zinc-blende GaAs in F-43m, vacancy–boron defect pair (V_Ga–B_Ga), charge 0, spin 3/2, about Cs symmetry, nucleus: As with 3 Ga at 2.46 Å, 3.89 Å from the atom with the most spin, mean of 2 alike; PBEsol on HSE06 geometries (remark: the ground state is unsure; not a gapped ground state in this method; the isotropic part lacks core polarization; in a test radical the isotropic part was over 25% off the all-electron value); isotropic ⁷⁵As hyperfine coupling a 113 MHz; axial ⁷⁵As hyperfine coupling b (A∥ = a + 2b) 25.2 MHz